DFT results

At the transition-state theory on rev-vdW-DF2//r²SCAN+rVV10 level, HfI4 adsorbed on a full inhibitor layer of acetic acid (bound by AcOH + NH2* → C2H3O2* + NH3; 4.3 per nm²), less one molecule per cell, on a-Si$_3$N$_4$ slab terminated by NH$_2$ (4.3 nm⁻²) and NH (4.3 nm⁻²) (supercell area 1.16 nm², p$_{gas}$ = 10 Pa) (remark: not checked against measurements; one patch of a glass that a learned potential made; the slab has a lower form; with estimated vibrations) shows a log₁₀ of the equilibrium fractional surface coverage of the undissociated molecule at 250 °C, reactions excluded of -0.6.
According to transition-state theory on r²SCAN+rVV10, (cyclopentadienyl)trimethoxohafnium adsorbed on a full inhibitor layer of bis(dimethylamino)dimethylsilane (bound by SiMe2(NMe2)2 + H* → SiC4H12N* + C2H7N; 2.1 per nm²) on a-SiO$_2$ (4.1 OH/nm²) (supercell area 1.45 nm², p$_{gas}$ = 10 Pa) (remark: not checked against measurements; one patch of a glass that a learned potential made; the slab has a lower form; with estimated vibrations) has a log₁₀ of the equilibrium fractional surface coverage of the undissociated molecule at 250 °C, reactions excluded of -8.0.
According to transition-state theory on ωB97M-V//r²SCAN+rVV10, HfI4 adsorbed on a full inhibitor layer of trimethoxy(propyl)silane (bound by Si(nPr)(OMe)3 + H* → SiC5H13O2* + CH4O; 2.5 per nm²), less one molecule per cell, on a-HfO$_2$ (6.7 OH/nm²) (supercell area 1.19 nm², p$_{gas}$ = 10 Pa) (remark: not checked against measurements; one patch of a glass that a learned potential made; with estimated vibrations) has a log₁₀ of the equilibrium fractional surface coverage of the undissociated molecule at 250 °C, reactions excluded of 0.0.
At the transition-state theory on r²SCAN+rVV10 level, H2 adsorbed on a full inhibitor layer of butylphosphonic acid (bound by BuPO3H2 + OH* → PC4H10O3* + H2O; 5.4 per nm²) on a-Al$_2$O$_3$ (7.2 OH/nm²) (supercell area 1.11 nm², p$_{gas}$ = 10 Pa) (remark: this method missed its lab check on layers' densities and losses; one patch of a glass that a learned potential made; the reference surface relaxed to a lower form; the slab has a lower form) shows a log₁₀ of the equilibrium fractional surface coverage of the undissociated molecule at 250 °C, reactions excluded of -7.9.
At the transition-state theory on optB88-vdW//r²SCAN+rVV10 level, bis(ethylcyclopentadienyl)ruthenium adsorbed on a full inhibitor layer of 1-hexyne (bound by BuCCH → C6H9* + ½ H2; 6.1 per nm²), less one molecule per cell, on bare Cu(111) (1.48 nm² cell, gas at 10 Pa) (remark: not checked against measurements; with estimated vibrations) shows a log₁₀ of the equilibrium fractional surface coverage of the undissociated molecule at 250 °C, reactions excluded of -5.6.
According to transition-state theory on r²SCAN+rVV10, methoxo(methyl)bis(methylcyclopentadienyl)hafnium adsorbed on hydroxylated m-ZrO$_2$($\bar{1}$11) with 4.5 bridging OH/nm² (supercell area 1.33 nm², p$_{gas}$ = 10 Pa) (remark: not checked against measurements; includes a rearrangement of the surface) has a log₁₀ of the equilibrium fractional surface coverage of the undissociated molecule at 250 °C, reactions excluded of -3.2.
According to transition-state theory on rev-vdW-DF2//r²SCAN+rVV10, trimethylgallium adsorbed on a full inhibitor layer of (dimethylamino)trimethylsilane (bound by SiMe3(NMe2) → SiC5H14N* + ½ H2; 2.0 per nm²), less one molecule per cell, on clean Mo(110) (supercell area 1.54 nm², p$_{gas}$ = 10 Pa) (remark: not checked against measurements; with estimated vibrations) has a log₁₀ of the equilibrium fractional surface coverage of the undissociated molecule at 250 °C, reactions excluded of 0.0.
At the transition-state theory on rev-vdW-DF2//r²SCAN+rVV10 level, (2,4-dimethylpentadienyl)(ethylcyclopentadienyl)ruthenium adsorbed on a full inhibitor layer of acetic acid (bound by AcOH → C2H3O2* + ½ H2; 5.6 per nm²) on clean TiN(100) (supercell area 1.78 nm², p$_{gas}$ = 10 Pa) (remark: not checked against measurements; its electronic state is in doubt; with estimated vibrations) shows a log₁₀ of the equilibrium fractional surface coverage of the undissociated molecule at 250 °C, reactions excluded of -11.4.
At the transition-state theory on r²SCAN+rVV10 level, trichloro(cyclopentadienyl)hafnium adsorbed on a full inhibitor layer of acetic acid (bound by AcOH → C2H3O2* + ½ H2; 7.4 per nm²), less one molecule per cell, on bare W(110) (1.48 nm² cell, gas at 10 Pa) (remark: not checked against measurements; a better pose may have been missed; with estimated vibrations) shows a log₁₀ of the equilibrium fractional surface coverage of the undissociated molecule at 250 °C, reactions excluded of -10.7.
At the transition-state theory on ωB97M-V//r²SCAN+rVV10 level, PH3 adsorbed on Ge(100)-(2×1), with one H on each dimer atom (1.28 nm² cell, gas at 10 Pa) (remark: not checked against measurements) shows a log₁₀ of the equilibrium fractional surface coverage of the undissociated molecule at 250 °C, reactions excluded of -7.8.
According to transition-state theory on ωB97M-V//r²SCAN+rVV10, methoxo(methyl)bis(methylcyclopentadienyl)hafnium adsorbed on amorphous Ta2O5 with 4.7 OH per nm² (1.27 nm² cell, gas at 10 Pa) (remark: not checked against measurements; one patch of a glass that a learned potential made; the adsorbed molecule has a nearly broken bond; the slab has a lower form) has a log₁₀ of the equilibrium fractional surface coverage of the undissociated molecule at 250 °C, reactions excluded of 0.0.
At the transition-state theory on r²SCAN+rVV10 level, tetrakis(dimethylamido)hafnium adsorbed on a full inhibitor layer of aniline (bound by aniline → aniline*; 1.8 per nm²) on bare Pt(111) (1.67 nm² cell, gas at 10 Pa) (remark: not checked against measurements; with estimated vibrations) shows a log₁₀ of the equilibrium fractional surface coverage of the undissociated molecule at 250 °C, reactions excluded of -6.5.